Ba4Zr2SnPbO12 in I4/mmm, tetragonal, [110], [001] shear strain component = +3.38% | GGA-PBEsol | ⟨dNN⟩ 2.240 Å | minimum first-shell coordination distance d_min of Ba 2.900 Å | maximum distance from Ba to its first-shell neighbors 3.012 Å
WSSe, nanosheet, ε_biax = +1.2% in plane | GGA-PBEsol | ⟨dNN⟩ 2.451 Å | vertical distance between the top and bottom atoms 3.215 Å | minimum first-shell coordination distance d_min of Se 2.527 Å | maximum distance from Se to its first-shell neighbors 2.527 Å
W2ZrN3 in P3m1, trigonal, at the lattice parameters of W2MoN3 | GGA-PBE | ⟨dNN⟩ 1.987 Å | average nearest-neighbor distance at the 4-coordinate Zr site 2.090 Å
matlockite-type bismuth(III) oxychloride, [110] axis strained by +4.5%, remaining dimensions unchanged | PBE+D3(BJ) | ⟨dNN⟩ 2.591 Å | minimum first-shell coordination distance d_min of O 2.354 Å | maximum distance from O to its first-shell neighbors 2.354 Å